{"compound": "lanthanum copper indium oxide LaCu2InO4", "space_group": "C2/m", "system": "(010) surface plane, d_slab = 7.3 Å", "method": "DFT-PBE", "conduction band minimum below the vacuum level [eV]": 2.88}
{"compound": "Si-II", "system": "neutral H interstitial (H_i), calculated in a cell of 32 atoms", "method": "DFT-PBEsol", "largest displacement magnitude among host-lattice atoms [angstrom]": 0.414}
{"compound": "TiVSi2", "space_group": "Cmmm", "system": "(010) surface, 8.4 Å film", "method": "DFT-PBE", "workfunction [eV]": 3.94}
{"compound": "AlBAs2", "space_group": "R3m", "system": "(11-20) surface, 3.7 Å film", "method": "PBE0@PBE", "ionization potential (IP) [eV]": 6.25}
{"compound": "WMoS3Te", "space_group": "Imm2", "system": "neutral W-on-Mo antisite (site 2 of 2), 24-atom cell, from the pure elements", "method": "DFT (LDA)", "remark": "doubtful: it includes the strain energy of another functional's geometry", "defect formation energy [eV]": 0.17}
{"compound": "B3 AlAs (110) surface", "system": "d_slab = 6.1 Å", "method": "PBE+D3(BJ)", "surface energy [J m⁻²]": 1.00}
{"compound": "GeSi9C4", "space_group": "Cm", "system": "Ga substitutional on Si (GaSi) (site 4 of 9), 1 out of 18", "method": "DFT-r2SCAN", "energy of substitution [eV]": 0.19}
{"compound": "Ni-Rh-Cu-Al compound NiRhCuAl", "space_group": "Pmm2", "method": "DFT-PBEsol", "transverse elastic wave velocity in the polycrystal [km s⁻¹]": 2.817, "Debye temperature from elastic constants [K]": 409.1}